When a Cl atom (bonded to Al, and to Si of the surface) of intact adsorbed AlMe2Cl on clean (010)-oriented NiSi surface (Pnma convention, b shorter than a and c) (coverage 0.89 per nm²) is calculated with r2SCAN+rVV10 (remark: the thin slab distorts; the surface is metastable, as it has a lower form; at best metastable, as a reacted form is lower), the bonded Cl–Al distance is 2.46 Å, the Cl–Si(surf) bond length is 2.23 Å and the height above the topmost non-hydrogen atom of the adsorbate-free surface is 2.1 Å.
When a Cl atom (bonded to Al and 2 Ru of the surface) of reacted MoOCl4 (split into Cl3MoO (on Al and Ru) and Cl (on Al and Ru)) on bare RuAl(110) (coverage 1.00 per nm²) is calculated with r2SCAN+rVV10 (remark: other products may be lower), the Cl–Al(surf) bond length is 2.40 Å, the length of the shortest bond from chlorine to surface ruthenium is 2.47 Å, the maximum Cl–Ru bond distance to the substrate is 2.50 Å and the height above the topmost non-hydrogen atom of the adsorbate-free surface is 1.9 Å.
We ran r2SCAN+rVV10 on a Cl atom (bonded to Al, and to Si of the surface) of intact adsorbed AlMe2Cl on unpassivated silicon (100) in the p(2×2) tilted-dimer structure (coverage 0.85 per nm²) (remark: partly dissociated, with a bond stretched by over 18%; at best metastable, as a reacted form is lower) and found that its bonded Cl–Al distance is 2.51 Å, its Cl–Si(surf) bond length is 2.20 Å and its height above the topmost non-hydrogen atom of the adsorbate-free surface is 1.7 Å.
When a Cl atom (bonded to Al, and to In of the surface) of intact adsorbed AlCl3 on bare a-InGaZnO4 (coverage 0.86 per nm²) is calculated with r2SCAN+rVV10 (remark: one small patch, and a learned potential made the glass), the bonded Cl–Al distance is 2.34 Å, the Cl–In(surf) bond length is 2.59 Å and the height above the topmost non-hydrogen atom of the adsorbate-free surface is 0.7 Å.